crystal, symmetry, theory, shear modulus (Hill average) [GPa], Young's modulus (Hill average) [GPa], Poisson's ratio (Hill average), longitudinal speed of sound in a polycrystal [km/s], transverse speed of sound in a polycrystal [km/s], elastic Debye temperature [K]
Li2VNbO6, "Amm2, No. 38", MACE-MPA-0 (machine-learned potential), 17.03, 46.76, 0.373, 5.282, 2.377, 331.3